Calculated properties

AgAuF₅ (space group P1̄) was studied in DFT (r2SCAN), where its elastic modulus c44 equals 10.8 GPa, its elastic modulus c55 equals 11.3 GPa, its elastic modulus c66 equals 5.0 GPa, its elastic modulus c14 equals 0.8 GPa, its elastic modulus c15 equals -1.4 GPa and its elastic modulus c16 equals 1.3 GPa.